| Formula | Symmetry | Case | Functional | Result | experimental value |
|---|---|---|---|---|---|
| ordered NiSe$_{0.25}$S$_{0.75}$ | P$\bar{6}$m2 | - | DFT-r2SCAN | average volume per atom 14.6 A^3/atom | - |
| AgAsSe$_{2}$ | Cm | spin polarization neglected | r²SCAN+rVV10 | heat of formation -0.10 eV atom⁻¹ | AgAsSe2 (phase not stated): formation enthalpy = -54.4 kJ/mol (298 K, EMF) |
| Pt3AgO | P21/c | - | DFT-r2SCAN | D$_{calc}$ 16.16 g/cm3; signed distance to the hull of all other phases (positive above) 77 meV atom⁻¹; E$_{coh}$ per atom 4.71 eV atom⁻¹; DOS(E$_{F}$) 0.88 per eV per atom | - |
| Sr$_{2}$HgPb | P4/mmm | - | DFT-r2SCAN | shear modulus G 21 GPa; modulus of elasticity in tension 51 GPa | - |
| Mg$_{3}$Co$_{4}$Ge$_{3}$ | I4/mmm | - | DFT-r2SCAN | D$_{calc}$ 5.91 g/cm3; signed distance to the hull of all other phases (positive above) 8 meV atom⁻¹; E$_{coh}$ per atom 3.75 eV atom⁻¹; DOS(E$_{F}$) 0.44 per eV per atom | - |
| Li$_{2}$Mn$_{9}$GeO$_{12}$ | P3m1 | - | r²SCAN+U | calculated band-gap energy 0.69 eV | - |
| CaSiAs$_{2}$ | I$\bar{4}$2d | - | G0W0 with spin-orbit coupling | calculated band-gap energy 1.86 eV | - |
| FeGaAlRhO$_{6}$ | Cm | - | r²SCAN+U | net magnetic moment μ 0.00 μB/atom | - |